Compound, Case, Method, Remark, Result
the gas-phase protolysis BClI2 + HI → BI3 + HCl, -, ωB97X-D3(BJ), -, "Δ_rS(298 K, 1 bar) -10.8 J/(mol K); ΔZPE of reaction 1.3 kJ mol⁻¹"
protonolysis reaction MoO(CH3O)3Cl(g) + CH3OH(g) → MoO(CH3O)4(g) + HCl(g), -, ωB97X-D3(BJ), -, "Δ_rS(298 K, 1 bar) -29.3 J/(mol K); ΔZPE of reaction -10.6 kJ mol⁻¹"
insertion reaction MoBr4 + SiH2 → Mo(SiH2Br)Br3 in the gas phase, -, ωB97X-D3(BJ), -, "Δ_rS(298 K, 1 bar) -142.7 J/(mol K); ΔZPE of reaction 16.6 kJ mol⁻¹"
the gas-phase ligand exchange Si(CH3)4 + SiH3N(CH3)2 → Si(CH3)3(N(CH3)2) + SiH3CH3, -, ωB97X-D3(BJ), -, "Δ_rS(298 K, 1 bar) 4.8 J/(mol K); ΔZPE of reaction -0.8 kJ mol⁻¹"
protonolysis reaction NbCl5(g) + CH3CH2OH(g) → Nb(CH3CH2O)Cl4(g) + HCl(g), -, ωB97X-D3(BJ), -, "Δ_rS(298 K, 1 bar) -7.7 J/(mol K); ΔZPE of reaction -9.7 kJ mol⁻¹"
the gas-phase ligand exchange ZrH2F2 + SiH4 → ZrH3F + SiH3F, -, ωB97X-D3(BJ), -, "Δ_rS(298 K, 1 bar) 7.5 J/(mol K); ΔZPE of reaction -1.4 kJ mol⁻¹"
gas-phase reaction Rh(Me-amd)(C2H4)2 + NH3 → Rh(NH2)(C2H4)2 + HMe-amd, "Me-amd: N,N'-dimethylacetamidinato", PBE0-D3(BJ), not checked against measurements, ΔS_rxn at 298 K and 1 bar 35 J/(mol K)
gas-phase ligand-exchange reaction MoI4 + SiCl4 → MoClI3 + SiCl3I, -, ωB97X-D3(BJ), -, "Δ_rS(298 K, 1 bar) 29.8 J/(mol K); ΔZPE of reaction -0.6 kJ mol⁻¹"